Computed values

Q: What does r2SCAN+rVV10 give for the ligand transfer F* + BBr3 → Br* + BFBr2, which hands Br to a top Hf atom (originally bonded to 5 F and 3 O) on fluorinated (1̄11) facet of m-HfO₂ carrying 18.3 F per square nanometre (1.31 nm² cell) (remark: the starting site has a lower form; the surface is metastable, as it has a lower form)?
A: The Bader charge of the reacting Hf at the TS is 2.77 e, the Bader charge of the reacting F at the TS is -0.87 e, the Bader charge of the reacting B at the TS is 1.89 e and the Bader charge of the reacting Br at the TS is -0.48 e.